{"formula": "TlCoRhO4", "sg": "P21/m", "xc": "r2SCAN", "density [g/cm³]": 7.49, "energy above competing phases [meV/atom]": 24, "cohesive energy [eV/atom]": 4.40, "states at Fermi level [per eV per atom]": 0.14}
{"formula": "Ba16TiOsW6O40", "sg": "P1", "xc": "r2SCAN", "density [g/cm³]": 7.06, "energy above competing phases [meV/atom]": 14, "cohesive energy [eV/atom]": 6.09}